Simulation summary

Crystal	Space group	System	Theory	Remark	Electron effective mass [m_e]
potassium silver aluminum fluoride (KAgAlF5)	Pmmm, #47	+2.25% shear strain between [001] and [100]	PBE+D3	-	0.68
K3TaNb2O9	Cmmm	-0.5% uniaxial strain along [010]	GGA-PBEsol	-	0.38
In2SeS	Pm	-1.2% biaxial strain in the (001) plane	LDA	-	0.09
CdInGaO4	Imma	-0.75% biaxial strain in the (100) plane	GGA-PBE	-	0.16
ordered Hg0.5Zn0.5S	Cm, #8	+3% uniaxial strain along [010]	LDA	-	0.08
gallium aluminum oxide (GaAlO3)	R3c, #161	-	GGA-PBE	-	0.32
S3SeTe2Zn6	P3m1, #156	-1.6% biaxial strain in the (0001) plane	GGA-PBE	-	0.14
ordered YSc1.5In0.5N3	C2/m, #12	-	GGA-PBE	-	0.34
orthorhombic LaInO3	Pnma	+1.5% uniaxial strain along [010]	GGA-PBE	-	0.48
O7SiTiY2	Cm, #8	-	GGA-PBEsol	-	2.85
lanthanum yttrium aluminum oxide (LaYAl2O6)	I-42m, #121	-1.5% biaxial strain in the (001) plane, other dimensions held	r²SCAN	-	0.60
ordered LiGa0.5Al0.5O2	C2/m, #12	+2% biaxial strain in the (001) plane, other dimensions held	PBE+D3	-	0.44
molybdenum sulfoselenide	C2/m, #12	+1% biaxial strain in the (100) plane	GFN1-xTB (tight binding)	doubtful: it relaxed to a cell whose proportions differ from the given one's by over 8%	0.85
AgAsHgS3	Cc, #9	-	LAK	-	0.65
BN2Sc	P3m1, #156	-	GGA-PBEsol	doubtful	0.94
silver selenide (AgSe)	Pnma, #62	on the lattice of AgTe	GGA-PBE	-	0.47